{"compound": "Ru(10-10) with 1.1 F per nm² on its terrace", "system": "etch step *RuF3 + *F → RuF4(g) (the Ru is an adatom, and takes F from the terrace), 0.92 nm² cell", "method": "r2SCAN+rVV10", "remark": "not checked against measurements; r2SCAN+rVV10's magnetism here may be an artefact; the initial surface has a lower form", "ΔE_rxn before desorption of the products [eV]": -0.21, "reaction energy to the most stable adsorbed product state found [eV]": -0.38}
{"compound": "the reaction WCl6* → WCl5* + Cl* on Si-terminated tetragonal WSi2(112) precovered with 18.5 W per nm²", "system": "1.24 nm² cell", "method": "optB88-vdW//rev-vdW-DF2", "remark": "this method puts whole depositions too far uphill; an adsorbed state may be short-lived; it may split as it lands; the layer is metastable", "ΔE of reaction with adsorbates at infinite separation [eV]": -4.52}
{"compound": "α-cristobalite SiO2(101) with 4.9 single silanols per nm²", "system": "reaction O-GaEt2* + H → O-GaEt(CH2CH2)* + H2 (hydrogen abstraction by a radical; following O-H* + GaEt3 → O-GaEt2* + C2H6; the grafted Ga is bonded to one O and one OH of the surface), 1.63 nm² cell", "method": "r2SCAN+rVV10", "remark": "not checked against measurements", "E(separated products) − E(separated reactants) [eV]": -0.40, "ΔE (separated reactants → adsorbed products, before desorption) [eV]": -0.42, "energy required to desorb the gaseous product [eV]": 0.03}
{"compound": "the reaction AlF* → Al* + F* on Rh(100)", "method": "RPBE//rev-vdW-DF2", "remark": "this method puts whole depositions too far uphill", "ΔE of reaction with adsorbates at infinite separation [eV]": 1.88}
{"compound": "reaction Al(dmap)Cl2* → Al(dmap)Cl* + Cl* on Al/Cu-terminated θ-CuAl2(101)", "system": "dmap: 1-dimethylamino-2-propoxide", "method": "RPBE//rev-vdW-DF2", "remark": "this method puts whole depositions too far uphill", "ΔE of reaction with adsorbates at infinite separation [eV]": -0.17}
{"compound": "reaction MoI* + H* → Mo* + HI* on Mo/Si-terminated tetragonal MoSi2(110)", "method": "r2SCAN+rVV10//rev-vdW-DF2", "remark": "this method puts whole depositions too far uphill", "ΔE of reaction with adsorbates at infinite separation [eV]": 1.94}
{"compound": "elementary step C₂H₅* + * → CH₃* + CH₂* on Ir(100)", "method": "r2SCAN+rVV10//rev-vdW-DF2", "remark": "not checked against measurements", "ΔE of reaction with adsorbates at infinite separation [eV]": -0.34}
{"compound": "the reaction Mo(CH2CHCHCH2)3* + O* → Mo(CH2CHCHCH2)2* + CH2CHCH(CH2)O* on Mo(110)", "method": "RPBE//rev-vdW-DF2", "remark": "this method puts whole depositions too far uphill", "ΔE of reaction with adsorbates at infinite separation [eV]": 1.38}
{"compound": "reaction Hf(CH3OH)(MeCp)2(NH2)* → Hf(MeCp)2(NH2)* + CH3OH* on Hf/N-terminated HfN(100)", "method": "RPBE//rev-vdW-DF2", "remark": "this method puts whole depositions too far uphill", "ΔE of reaction with adsorbates at infinite separation [eV]": -0.56}
{"compound": "Ge(111) with one H bonded to every outermost Ge atom", "system": "etch step (*Ge)SiCl3 + Cl(g) → *Ge• + SiCl4(g) (Cl• breaking the last Si-Ge back bond, from the Si side), 1.25 nm² slab cell", "method": "HSE06-D3(BJ)//r2SCAN+rVV10", "remark": "not checked against measurements; its electronic state is in doubt; without the halogen atom's spin-orbit coupling", "E_rxn, isolated reactants to isolated products [eV]": -1.19, "reaction energy before product desorption, relative to the separated reactants [eV]": -1.61}
{"compound": "surface reaction SiH₂I₂* → SiH₂I* + I* on silicon-terminated NbSi₂(10-12) precovered with 3.9 N(CH₃)₂/nm²", "system": "slab cell with a surface area of 1.53 nm²", "method": "r2SCAN+rVV10//rev-vdW-DF2", "remark": "not checked against measurements; an adsorbed state may be short-lived; it may split as it lands; the layer rearranges into a higher form than its reference, and a lower one may exist", "ΔE of reaction with adsorbates at infinite separation [eV]": -1.13}
{"compound": "breakup of surface-bound HCN into an adsorbed CH fragment and one nitrogen adatom on the scandium/silicon-terminated (010) face of ScSi (c the shortest axis, b the longest)", "method": "RPBE//rev-vdW-DF2", "remark": "not checked against measurements", "ΔE of reaction with adsorbates at infinite separation [eV]": 0.04}
{"compound": "the reaction CH3N(CH2)CH2* → CH3N(CH)CH2* + H* on Pt(111)", "method": "RPBE//rev-vdW-DF2", "remark": "not checked against measurements", "ΔE of reaction with adsorbates at infinite separation [eV]": -0.30}
{"compound": "Si(001)-(2×1):H with rebonded SB steps", "system": "reaction H* + H* → H2(g) (recombinative desorption) at the two atoms of the upper terrace's last dimer (Si-H and Ge-H), in-plane supercell area 4.73 nm²", "method": "HSE06-D3(BJ)//r2SCAN+rVV10 with a ωB97M-V cluster correction", "remark": "not checked against measurements", "energy change of reaction, final state = separated products [eV]": 1.93, "energy of reaction to the adsorbed products (desorption not included) [eV]": 1.86, "ΔE_des of the gaseous product [eV]": 0.07}
{"compound": "the reaction Co(CH3N(CH2)CH2CH2N(CH3)CH3)* → Co* + CH3N(CH2)CH2CH2N(CH3)CH3* on Co/Si-terminated CoSi2(110)", "method": "optB88-vdW//rev-vdW-DF2", "remark": "this method puts whole depositions too far uphill", "ΔE of reaction with adsorbates at infinite separation [eV]": -0.63}
{"compound": "CHCCHCHCC(ads) → CCHCHCC(ads) + CH(ads) on Al-terminated ZrAl3-type ZrAl₃(110)", "method": "optB88-vdW//rev-vdW-DF2", "remark": "not checked against measurements", "ΔE of reaction with adsorbates at infinite separation [eV]": -0.01}
{"compound": "TiBr₄* + H* -> TiBr₃* + HBr* on Si/Ti-terminated C54 TiSi₂ (131) (lattice parameters a < b < c)", "method": "optB88-vdW//rev-vdW-DF2", "remark": "this method puts whole depositions too far uphill", "ΔE of reaction with adsorbates at infinite separation [eV]": 0.74}
{"compound": "Al(CH₃CH(CH₂)CH₃)(CH₂CHCH₂)(ad) dissociation to Al(CH₃CH(CH₂)CH₃)(ad) + CH₂CHCH₂(ad) over Ni₂Al₃(10-11) with Al termination", "method": "optB88-vdW//rev-vdW-DF2", "remark": "this method puts whole depositions too far uphill", "ΔE of reaction with adsorbates at infinite separation [eV]": -0.69}
{"compound": "reaction HI* + O* → OH* + I* on Si-terminated ZrSi2(021) (axes c < a < b)", "method": "rev-vdW-DF2", "remark": "not checked against measurements", "ΔE of reaction with adsorbates at infinite separation [eV]": -1.35}
{"compound": "amorphous phase of Zn₂SiO₄", "system": "reaction Si-O + NH3 → Si-NH2 + H-O of one molecule with one Si-O bond, single typical site, bond length 1.64 Å, target Si coordination: 4 O, leaving O coordination: 1 Si and 2 Zn, angles to the bond at O: 121°, 125°", "method": "PBE0-D3(BJ) on r2SCAN+rVV10 geometries", "remark": "the same calculation in r2SCAN+rVV10 missed its lab check on reaction energies; a learned potential made the glass; other bonds change too; the search is unsure in glasses with a metal", "energy of reaction from the separated gas molecule and glass, negative when energetically favored [eV]": 1.13}
{"compound": "surface reaction Ru(C₂H₅)Cl₃_ads → Ru(C₂H₄)Cl₃_ads + H_ads on RuAl(110), Al/Ru termination", "method": "r2SCAN+rVV10//rev-vdW-DF2", "remark": "this method puts whole depositions too far uphill; the slab's lower magnetic state isn't used", "ΔE of reaction with adsorbates at infinite separation [eV]": -0.35}
{"compound": "amorphous Ga2O3", "system": "reaction Ga-O + HF → Ga-F + H-O of one molecule with one Ga-O bond, at one 1.84 Å bond picked for a low transition state, with the attacked Ga bonded to 4 O, and the leaving O to 3 Ga at angles of 94° and 118° to the bond", "method": "rev-vdW-DF2 on r2SCAN+rVV10 geometries", "remark": "the same calculation in r2SCAN+rVV10 missed its lab check on reaction energies; a learned potential made the glass; other bonds change too; the search is unsure in glasses with a metal; the attacked bond doesn't fully break", "energy of reaction from the separated gas molecule and glass, negative when energetically favored [eV]": -0.70}
{"compound": "amorphous phase of SrTiO₃", "system": "reaction Ti-O + H2 → Ti-H + H-O of one molecule with one Ti-O bond, lowest value found among bonds of this type", "method": "PBE0-D3(BJ) on r2SCAN+rVV10 geometries", "remark": "the same calculation in r2SCAN+rVV10 missed its lab check on reaction energies; a learned potential made the glass; the search is unsure in glasses with a metal; reducing the cations instead may be far more favourable; the attacked bond doesn't fully break", "energy of reaction from the separated gas molecule and glass, negative when energetically favored [eV]": -0.10}
{"compound": "amorphous phase of GeSe", "system": "reaction Ge-Ge + HF → Ge-F + H-Ge of one molecule with one Ge-Ge bond, one typical site, d(Ge–Ge) = 2.5 Å, attacked Ge bound to 2 Se + 2 Ge, leaving Ge to 2 Se + 2 Ge, ∠(attacked–leaving–neighbor) = 92°, 99°, 144°", "method": "r2SCAN+rVV10", "remark": "this method missed its lab check on reaction energies; a learned potential made the glass", "energy of reaction from the separated gas molecule and glass, negative when energetically favored [eV]": 0.39}